First-principles data

The (110) surface of B2 NiMn [Pm-3m] (10.3 Å film) was studied in PBEsol (remark: doubtful: it includes the strain energy of another functional's geometry), where its surface energy equals 2.03 J/m².
The (100) surface of ZrNiSi2 [Pmn21] (7.7 Å film) was studied in PBE, where its work function equals 3.99 eV.
Germanium replacing aluminum (next to 6 Al and 6 Zn) in Zn$_2$Al$_5$ [C2/m] (10% Ge-doped) was studied in LDA, where its density of states within about 0.4 eV of the Fermi level equals 0.373 states/eV per atom.
A neutral Se vacancy (next to 3 W) in HfWS2Se2 [P3m1] (24-atom cell) was studied in optB88-vdW, where its density of states within about 0.4 eV of the Fermi level equals 0.296 states/eV per atom.